Computed values

| crystal | symmetry | system | theory | remark | equilibrium E_a for Os-vacancy-assisted diffusion from the ground-state site, Os-rich [eV] | Q (V_Al mechanism, equilibrium, Os-rich, from the most stable site) [eV] | Q (V_Os mechanism, equilibrium, Al-rich, from the most stable site) [eV] | equilibrium E_a for Al-vacancy-assisted diffusion from the ground-state site, Al-rich [eV] |
|---|---|---|---|---|---|---|---|---|
| OsAl intermetallic | Pm-3m | Sb impurity, rich limits set by the pure elements or spontaneous vacancies, ignoring other compounds | DFT-r2SCAN | this method missed its lab check; this route is in doubt | 5.06 | 5.97 | 3.42 | 7.86 |